DFT results

- VC in Fm-3m, B trapped at a vacancy of V, B next to 4 C, host C displaced off the lattice sites: RPBE on rescaled r²SCAN geometries (remark: not checked against measurements; run without spin, though r2SCAN would give the crystal moments; the lone vacancy reconstructs, with host C displaced off the lattice sites) Eb of interstitial B to the vacancy (no ZPE, Eb > 0 for attraction) 2.11 eV, zero-point-corrected vacancy binding energy E_bind of interstitial B (ZPE from r2SCAN, positive when binding is favorable) 2.13 eV
- near-interface H-decorated P_Si defect in the polar-face SiO₂/4H-SiC stack, 5.8 Å deep in 4H-SiC, interface 1, Si-face (0001) 4H-SiC/SiO₂: r2SCAN meta-GGA (remark: one site in one model; shallow levels aren't counted; the passivant doesn't stay bonded at the defect) stable charge state q at EF = EV (4H-SiC) 2 e, q(EF = EC), 4H-SiC 0.00 e
- TiN(001)/amorphous Al₂O₃/TiN(001), O atom (bonded to 3 Al at 1.77 to 1.88 Å; 2.4 Å from the defect's centre; 3.7 Å into the amorphous Al2O3 from the electrode's outer plane) at an O vacancy (2.2 Å into the amorphous Al2O3 from the electrode's outer plane) in a stack: LAK ΔSCF on r²SCAN geometries (remark: atoms' shifts narrowly missed their lab check; one small model of the interface; the stack has a lower, rebuilt form) ΔEB(O 1s) relative to the same atom in the defect-free system -0.13 eV
- fluorinated (111)-oriented slab of bixbyite In₂O₃ with 3.4 × 10¹⁴ fluorine atoms per cm², ligand transfer F* + SiBr4 → Br* + SiFBr3, which hands Br to a top In atom (originally bonded to 3 O and 3 F), in-plane supercell area: 1.78 nm2: RPBE//r²SCAN+rVV10 (remark: r2SCAN+rVV10 missed its lab check on barriers; a higher saddle may lie on the way; a lower path may exist; the barrier may be largely the molecule's release from another site; the reagent may bind far more strongly at the surface's O) activation energy Ea, referenced to the adsorbed state 1.08 eV, largest cumulative energy rise from any state to a later one on the reaction and desorption pathway 1.66 eV
- amorphous In-Ga oxide (In:Ga = 1:1), O atom (bonded to 1 In and 2 Ga; 2.71 Å from the defect) at an O vacancy with one H 4.3 Å away (charge -1; as H on metal; the missing O was bonded to 1 In and 2 Ga; the metals nearest to the vacant site are Ga at 1.6 Å, Ga at 1.7 Å, In at 1.8 Å, Ga at 2.7 Å and Ga at 4.2 Å): r2SCAN meta-GGA (remark: not checked against measurements; a learned potential made the glass; metals trap two of the electrons, and in HSE06 such forms are almost never as stable as charge +1; without the cell's charged background, about 0.2 eV higher per unit of positive charge; with the core hole its sign may differ) O 1s binding energy shift without final-state effects, relative to the O average in the defect-free film 0.35 eV, initial-state O 1s core-level binding energy shift relative to the same atom in the defect-free structure 0.16 eV
- B- and P-doped silica glass with B:P:Si = 3:2:14 (simulated as Si₂₈B₆P₄O₇₅), reaction P-O + HBr → P-Br + H-O of one molecule with one P-O bond, attack on P in one PO4 unit, breaking a representative 1.56 Å bond to the O that bridges 1 P and 1 Si at 143°: transition-state theory on r²SCAN+rVV10 (remark: not checked against measurements; the glass is a bond-switching model; rough, as the saddle's unstable mode wasn't resolved; no tunnelling or back reaction) base-10 logarithm of the ZPE-inclusive rate prefactor in s⁻¹ at 25 °C 10.8, base-10 logarithm of the ZPE-inclusive rate prefactor in s⁻¹ at 400 °C 11.2, base-10 logarithm of the ZPE-inclusive rate prefactor in s⁻¹ at 900 °C 11.3
- pristine (110) face of RuAl, ordered monolayer of the phosphonic acid C6H7O3P (R-PO(OH)2 → RPO3* + H2, R = phenyl): r²SCAN+rVV10 on rev-vdW-DF2 geometries (remark: not checked against measurements; r2SCAN+rVV10's magnetism here may be an artefact; a small difference, which magnifies errors; at one density or more, the molecules pull a cation off the surface, and may etch it) ΔE_rxn per additional molecule for a coverage change from 3.19 to 3.99 nm⁻² (exothermic if negative) -0.3 eV
- NiSi2 in Fm-3m, fluorite-type structure, in tension along [111], other stresses relaxed: DFT (PBEsol) true stress at 15% elongation 19.0 GPa, true stress at 17.5% elongation 20.7 GPa, true stress at 20% elongation 22.4 GPa, true stress at 22.5% elongation 24.0 GPa, true stress at 25% elongation 25.1 GPa, true stress at 26.2% elongation 25.2 GPa
- α-quartz GeO2 in P3121, Se on O's site: HSE06 hybrid DFT (remark: this charge state isn't settled) minimum Se–Ge interatomic distance in charge state +1 2.35 Å, selenium displacement from the lattice site in the +1 charge state 0.71 Å, minimum Se–Ge interatomic distance in charge state 0 2.26 Å, selenium displacement from the lattice site in the 0 charge state 0.73 Å
- pristine Ti(0001) surface, reaction NH3 → NH2* + H* (dissociative adsorption), 1.19 nm² simulation cell: RPBE//r²SCAN+rVV10 (remark: not checked against measurements; its electronic state is in doubt; r2SCAN+rVV10's magnetism here may be an artefact) adsorption energy of the reactant before it reacts (negative values mean binding) -0.65 eV, energy change on going from the separated reactants to the product -1.77 eV, product energy referenced to the separated reactants, at the energetically preferred site found -2.14 eV
- bare, unpassivated (100) TiN, N atom (in C4H12HfN2; bonded to 2 C and Hf) of the adsorbed product of the step Hf(NMe2)3* → Hf(NMe2)2* + NMe2* (earlier: Hf(NMe2)4 dissociates at its bond to NMe2), 0.86 nm⁻² coverage: r²SCAN ΔSCF on r²SCAN+rVV10 geometries (remark: not checked against measurements; the program warned about the relaxation's electronic state; the product may have lower forms; the hole is probably overscreened in this small cell) BE(N 1s) + Φ(adsorbate-free surface) − BE(N 1s, N bonded to 2 C and Hf in Hf(NMe2)4 gas) -1.77 eV, final-state (screening) part of the N 1s shift (relative to N bonded to 2 C and Hf in gaseous Hf(NMe2)4, after adding the adsorbate-free surface's work function) -1.77 eV
- corundum (alumina), Zr_Al-La_Al associate, charge -1, spin 1, about C1 symmetry, nucleus: Al with 6 O at 1.85 to 2.01 Å, 3.47 Å from the atom with the most spin: HSE06 hybrid DFT (remark: the isotropic part lacks core polarization) isotropic component of the aluminum-27 hyperfine interaction 8.47 MHz, ²⁷Al dipolar hyperfine coupling b (A∥ = a_iso + 2b) 0.63 MHz
- Ni3Al in Pm-3m, L12 structure, in shear on (111) along [11-2], other stresses relaxed: DFT (PBEsol) (remark: this method missed its lab check; in PBEsol an instability sets in before the peak) theoretical shear strength at the first true-stress peak 4.24 GPa, ratio of ideal shear strength to shear modulus 0.064
- ScAl in Pm3̄m, vacancy-mediated Pd diffusion, substituting for Sc, as a complex with a vacant Sc site: r2SCAN meta-GGA (remark: not checked against measurements; the whole cell distorts, so it may depend on the cell's size; an upper bound; activation energies built on it missed their lab check) migration barrier in all three dimensions 1.62 eV, maximum saddle-point energy of the dopant-moving jumps, with the lowest dopant–vacancy pair as zero 1.55 eV
- [WOF₅]2- (solvent: water), six-coordinate octahedral, total spin 1/2: B3LYP-D4/C-PCM with no outer waters zero point energy EZP 31.1 kJ/mol, coordination number of W 6
- amorphous multicomponent oxide with In, Ga and Zn cations in a mole ratio of 2:3:1, O atom (neighbours Ga at 1.76 Å (which has 3 O), In at 2.06 Å (6 O), Zn at 2.17 Å (5 O); 3.11 Å from the defect) at an O vacancy (charge +2; the missing O was bonded to 2 In and 2 Ga; nearest metals Ga at 2.4 Å, In at 2.5 Å, Ga at 2.6 Å, In at 2.9 Å and In at 3.6 Å), broadening of 1 eV, energy axis shifted so the ZnO peak matches experiment: r²SCAN with half a core hole (remark: not checked against measurements; a learned potential made the glass) cross section at the 1st of 4 maxima in the O K-edge NEXAFS spectrum 0.82 Mb, O K-edge XAS peak cross-section (peak 2 of 4) 0.82 Mb, σ_peak (O K-edge XAS, peak 3 of 4) 0.97 Mb, O K-edge XAS peak cross-section (peak 4 of 4) 0.51 Mb